Computed values

* c-CCH2CHCHCH on HfN(100) with mixed Hf/N termination: rev-vdW-DF2 shortest adsorbate-to-substrate C–Hf bond distance 2.27 Å, maximum C-C bond length within the adsorbate 1.55 Å